According to DFT (LDA), trigonal KCoAu3C6N6 [#149] (remark: doubtful: the run may have ended in a false, metastable or unconverged electronic or spin state) has a net spin moment of 0.06 μB/atom. According to DFT-PBEsol, rhombohedral Pd6Se [#166] has an average volume per atom of 15.0 Å³ per atom. According to PET-OMat-S (machine-learned potential), tetragonal Zr4Ti3Al5V4 [#107] has a minimum optical phonon frequency ω_min at the Γ point (imaginary modes negative) of 79.23 cm⁻¹. According to PET-OMat-S (machine-learned potential), tetragonal CrCu4Rh2Pd [#115] has a minimum optical phonon frequency ω_min at the Γ point (imaginary modes negative) of 94.13 cm⁻¹.